Computed values

GeCrTe3, antimony-on-germanium substitution in a sheet, 1-in-6 replacement / SevenNet-0 (machine-learned potential) / substitution energy E_sub 0.18 eV
(110) Ti2CuAl surface (Pmmm, No. 47), 7.0 Å slab / PBE / work function 4.27 eV